Calculated properties

1. Y$_{2}$GeMoO$_{8}$ (I$\bar{4}$), Si dopant on a Ge site (Si$_{Ge}$), site fraction 1/4: r2SCAN substitution energy -3.19 eV
2. Sc$_{3}$AsTe (P2$_{1}$/m), La dopant on a Sc site (La$_{Sc}$) (12-fold site), site fraction 1/18: HSE06 density of states within about 0.4 eV of the Fermi level 0.562 states/eV per atom
3. Ga$_{2}$Pd$_{3}$Mn(110) surface (P4/mmm), 4.4-Å-thick slab: r2SCAN magnetic moment 0.76 μB/atom
4. wurtz-stannite HgCu$_{2}$SiS$_{4}$, Sn dopant on a S site (Sn$_{S}$) (site 1 of 3), site fraction 1/16: r2SCAN lattice constant a 7.585 Å, lattice constant b 6.580 Å, lattice constant c 6.335 Å, mean distance from the doped site to its 4 nearest neighbours 2.612 Å, change in volume per atom 2.843 %
5. BiMnSe3 (P21/m): mBEEF density of states within about 0.2 eV of the Fermi level 0.384 states/eV per atom, spin polarisation near the Fermi level 33.34 %, largest spin moment on one atom 3.657 μB
6. V$_{2}$NbTaO$_{6}$ (R3), Mo dopant on a vanadium site (Mo$_{V}$) (site 1 of 2), site fraction 1/8: PBEsol substitution energy 1.38 eV
7. ZnIr$_{2}$Cr(110) surface (P4/mmm), 5.8-Å-thick slab: r2SCAN calculated band gap 0.00 eV
8. PtCo$_{2}$Mo (I$\bar{4}$m2): r2SCAN magnetic moment 0.69 μB/atom